{"compound": "yttrium manganese silicide YMnSi", "space_group": "P4/nmm", "method": "mBEEF", "ΔHf [eV per atom]": -0.5}
{"compound": "Cu4Sn2Se3STe2", "space_group": "P1", "method": "r2SCAN", "ΔHf [eV per atom]": -0.3}
{"compound": "titanium tin selenide TiSn2Se6", "space_group": "C2/m", "method": "r2SCAN", "remark": "doubtful: it includes the strain energy of another functional's geometry", "ΔHf [eV per atom]": -0.7}
{"compound": "Sc-Cu-Cd compound ScCu4Cd", "space_group": "F-43m", "method": "MS2", "ΔHf [eV per atom]": -0.2}
{"compound": "scandium hafnium zirconium nitride ScHfZr2N", "space_group": "P4/mmm", "method": "MS2", "remark": "doubtful: it includes the strain energy of another functional's geometry", "ΔHf [eV per atom]": -0.7}
{"compound": "Be-Co compound Be5Co", "space_group": "F-43m", "method": "LDA", "ΔHf [eV per atom]": -0.2}
{"compound": "niobium vanadium oxide NbVO5", "space_group": "P21/m", "method": "rVV10", "ΔHf [eV per atom]": -2.6}
{"compound": "rubidium potassium aluminum fluoride RbKAlF5", "space_group": "Pmmm", "method": "vdW-DF3-opt2", "ΔHf [eV per atom]": -3.4}
{"compound": "Pd3TeS4Se", "space_group": "R3", "method": "rVV10", "ΔHf [eV per atom]": -0.3}
{"compound": "In2O3", "space_group": "Pnma", "method": "MACE-MPA-0 (machine-learned potential)", "ΔHf [eV per atom]": -1.5, "measured": "In2O3 (Ia-3): formation enthalpy = -930.9 kJ/mol (298 K)"}
{"compound": "TaZr2TiN4", "space_group": "Pmm2", "method": "SevenNet-l3i5 (machine-learned potential)", "ΔHf [eV per atom]": -1.5}
{"compound": "potassium mercury indium selenide KHg2InSe4", "space_group": "I222", "method": "AM05", "ΔHf [eV per atom]": -0.5}
{"compound": "Ta-Nb-Ni compound Ta2NbNi", "space_group": "P4/mmm", "method": "HSE06", "ΔHf [eV per atom]": 0.0}
{"compound": "Mg2Sc2Au2AgZn", "space_group": "P-4m2", "method": "rVV10", "ΔHf [eV per atom]": -0.5}
{"compound": "Al3InS2Se4", "space_group": "P1", "method": "PBEsol", "ΔHf [eV per atom]": -0.8}
{"compound": "ZrSnSeTe3", "space_group": "P3m1", "method": "rVV10", "ΔHf [eV per atom]": -0.4}